First-principles data

When C2HfTi (#166) (-2.25% biaxial strain in (0001), no Poisson relaxation) is calculated with PBE, the calculated band gap is 0.0 eV.